{"compound": "Si(110), with one H on each top Si atom", "system": "etch step (*Si)(*SiH)2Si• + HBr(g) → (*Si)(*SiH)2SiBr + H(g) (the dangling bond taking Br from HBr), 1.25 nm² cell", "method": "r²SCAN+rVV10", "remark": "not checked against measurements", "adsorption energy E_ads before reaction (negative = exothermic) [eV]": -0.30, "net energy change from isolated reactants to isolated products [eV]": 0.28, "ΔE_rxn from isolated reactants to adsorbed products (before desorption) [eV]": 0.28, "energy required to desorb the volatile reaction product [eV]": 0.00}
{"compound": "α-cristobalite SiO2(101) with 4.9 F per nm²", "system": "ligand transfer F* + AlH(CH3)2 → H* + AlF(CH3)2, which hands H to a top Si atom (originally bonded to 3 O and 1 F), 1.63 nm² cell", "method": "rev-vdW-DF2//r²SCAN+rVV10", "remark": "not checked against measurements", "E_ads before reaction (negative = bound) [eV]": -0.42, "energy of reaction between the separated reactants and the separated products [eV]": -0.57, "energy of reaction from the isolated reactants to the adsorbed products, without desorption [eV]": -0.97, "energy of the desorbed gaseous product relative to its adsorbed state [eV]": 0.40}
{"compound": "ScF3(100) at its fivefold site", "system": "ligand transfer F* + AlCl(CH3)2 → CH3* + AlFCl(CH3), which hands CH3 to a top Sc atom (originally bonded to 5 F; already with 1 CH3 in place of as many F), in-plane supercell area: 1.62 nm2", "method": "HSE06-D3(BJ)//r²SCAN+rVV10", "remark": "not checked against measurements", "E_ads before reaction (negative = bound) [eV]": -2.25}
{"compound": "Si0.5Ge0.5(100)-(2×1) slab with every dimer atom bonded to a single Cl", "system": "etch step (*Ge)(*Si)GeCl2 + Cl(g) → (*Ge)GeCl3 + *Si• (Cl• breaking the Ge-Si back bond, from the Ge side; once the site has reacted with 1 Cl2), at a site where one Ge atom starts bonded to Cl at 2.18, Cl at 2.27, Si at 2.44, Ge at 2.53 Å, 1.22 nm² cell", "method": "HSE06-D3(BJ)//r²SCAN+rVV10 with a ωB97M-V cluster correction", "remark": "not checked against measurements; includes the strain of a crowded layer; one random arrangement of the alloy; without the halogen atom's spin-orbit coupling", "E_ads before reaction (negative = bound) [eV]": -0.22}
{"compound": "bare Rh(111)", "system": "reaction RuO4 → RuO3* + O* (dissociative adsorption), 0.99 nm² cell", "method": "r²SCAN+rVV10", "remark": "not checked against measurements; r2SCAN+rVV10's magnetism here may be an artefact", "E_ads before reaction (negative = bound) [eV]": -3.52, "ΔE_rxn from the separated reactants to the product [eV]": -3.95, "reaction energy ΔE, separated reactants → product, at the most favorable site found [eV]": -4.33}
{"compound": "bare monoclinic ZrO2(-111)", "system": "reaction SiH2Cl2 → SiH2Cl* + Cl* (dissociative adsorption), 1.33 nm² cell", "method": "HSE06-D3(BJ)//r²SCAN+rVV10", "remark": "not checked against measurements", "adsorption energy E_ads of the reactant (negative = exothermic) [eV]": -1.74, "ΔE_rxn (separated reactants → product) [eV]": -2.47, "ΔE from the isolated reactants to the product at the lowest-energy site found [eV]": -2.78}
{"compound": "hydroxylated m-HfO2(-111) slab carrying 2.3 terminal OH and 2.3 bridging OH groups per square nanometre", "system": "reaction O-H* + TiI4 → O-TiI3* + HI (first ligand exchange), computational cell spanning 1.31 nm^2", "method": "r²SCAN+rVV10", "remark": "not checked against measurements", "adsorption energy E_ads of the reactant (negative = exothermic) [eV]": -1.81, "net energy change from isolated reactants to isolated products [eV]": -1.53, "energy of the separated products relative to the separated reactants for the best site identified [eV]": -1.59, "E(adsorbed products before desorption) − E(separated reactants) [eV]": -2.28, "energy change on desorption of the product molecule (adsorbed → gas) [eV]": 0.76}
{"compound": "clean GaAs(110) surface", "system": "reaction Zn(C2H5)2(g) → ZnC2H5* + C2H5* (dissociative adsorption; ZnC2H5 goes to the As atom and C2H5 to the Ga atom) at two top atoms that face each other across a trough (bare Ga and bare As), 1.35 nm² simulation cell", "method": "ωB97M-V//r²SCAN+rVV10", "remark": "not checked against measurements", "E_ads before reaction (negative = bound) [eV]": -0.97, "ΔE_rxn from the separated reactants to the product [eV]": -1.11}